Computed values

r²SCAN run on PdMgY2O6(112) slab (space group P2_1/c) finished: surface energy = 1.66 J/m2
r²SCAN run on Al2Mg4CaLi2N6(112) slab (space group P-1) (remark: may be polar) finished: surface energy = 1.39 J/m2